## MgPd5Al in P4/mmm
r2SCAN meta-GGA results
L*: 80
redness (a*): -1
CIELAB b* (+ yellow, − blue): 3
chroma C*: 3

## YHfGa6 in P4/mmm
r2SCAN meta-GGA results
L*: 84
redness (a*): 1
CIELAB b* (+ yellow, − blue): -2
chroma C*: 3

## BaMgPt2Si2 in P-3m1
r2SCAN meta-GGA results
L*: 76
redness (a*): 5
CIELAB b* (+ yellow, − blue): 15
chroma C*: 16

## Zr5CAs3 in P63/mcm
r2SCAN meta-GGA results
L*: 77
redness (a*): 2
CIELAB b* (+ yellow, − blue): 3
chroma C*: 4

## BaCaPd2 in Amm2
r2SCAN meta-GGA results
L*: 72
redness (a*): -1
CIELAB b* (+ yellow, − blue): 1
chroma C*: 1

## ZnGa4Al in C2/c
r2SCAN meta-GGA results
L*: 95
redness (a*): 0.00
CIELAB b* (+ yellow, − blue): 0.00
chroma C*: 0.00

## Ta3Pd2Pt2 in Cmmm
r2SCAN meta-GGA results
L*: 81
redness (a*): -1
CIELAB b* (+ yellow, − blue): 5
chroma C*: 5

## Ga4Al in P4/mmm
r2SCAN meta-GGA results
L*: 94
redness (a*): -2
CIELAB b* (+ yellow, − blue): 6
chroma C*: 6